Simulation summary

PdTa2Se5, neutral Pd-on-Se antisite (next to 2 Pd and 2 Ta) in a sheet, 32-atom supercell by r²SCAN -> calculated gap between filled and empty levels 0.000 eV
WZr3Se8 [Pmm2, no. 25] by PET-OMAD-S (machine-learned potential) (remark: doubtful: it includes the strain energy of another functional's geometry) -> formation energy -1.01 eV per atom
3R-niobium disulphide, free-standing 2D crystal, 1 ML by optB88-vdW -> formation energy -1.14 eV per atom
ordered Ga0.5Al0.5N [P3m1, no. 156] by HSE06+D3(BJ) -> calculated widest gap near the Fermi level 4.231 eV, calculated gap between filled and empty levels 4.231 eV
ordered AlAs0.5P0.5 [P-4m2, no. 115], neutral Al-on-As antisite, 32-atom supercell by PBE -> net spin moment of the cell 1.99 μB, largest spin moment on one atom 0.192 μB
WRh3 [P63/mmc], (0001) surface, 4.3 Å film by PBEsol -> density of states within about 0.2 eV of the Fermi level 1.331 states/eV per atom
BaScGa8 (010) [C2/m, no. 12], slab thickness = 6.9 Å by PBEsol (remark: doubtful) -> density of states within about 0.2 eV of the Fermi level 0.456 states/eV per atom
theta-aluminum oxide (100) [C2/m, no. 12], slab thickness = 5.7 Å by PBE (remark: doubtful: it includes the strain energy of another functional's geometry) -> surface energy 0.54 J/m² [measured: Al2O3 (phase not stated): mean surface energy 0.905 J/m² (face)]
LuPd3 [Pm-3m, no. 221] by PBEsol (remark: doubtful) -> density of states within about 0.4 eV of the Fermi level 0.493 states/eV per atom
In2AlAs3 (100) [I-4m2, no. 119], slab thickness = 8.5 Å by PBE -> electron affinity 4.00 eV
lithium metagermanate [Cmc21, no. 36], Si substituting for Ge, 1 out of 6 by r²SCAN -> substitution energy -3.57 eV
Al2CS [R3m, no. 160], Cl substituting for S, 1 out of 7 by PBEsol -> calculated widest gap near the Fermi level 0.701 eV, calculated gap between filled and empty levels 0.000 eV